DFT results

We ran DFT-r2SCAN on melt-quenched amorphous Co58Zr8Si18B16 (at.%) (remark: a learned potential made the glass) and found that its mass density (ρ) is 7.384 g/cm³, its mean coordination number (MCN) is 11.7, its mean bond length ⟨d⟩ is 2.477 Å and its ΔE_form is -0.210 eV atom⁻¹.
We ran r²SCAN with HSE06's shift on glassy Hf0.77Al0.23O1.44N0.3 (remark: a learned potential made the glass) and found that its computed optical band gap (Tauc) is 4.09 eV and its refractive index n at λ = 633 nm is 2.158.
We ran r²SCAN+rVV10 on glassy Si0.78Al0.22O0.33N1.04 (remark: a learned potential made the glass) and found that its mass density (ρ) is 2.994 g/cm³, its tensile modulus is 222 GPa, its average cation coordination is 4.06, its mean bond length ⟨d⟩ is 1.755 Å and its ΔE_form is -1.54 eV atom⁻¹.
We ran DFT-r2SCAN on amorphous Al72Si28 oxide (remark: a learned potential made the glass) and found that its total dielectric constant (electronic + ionic) is 6.94.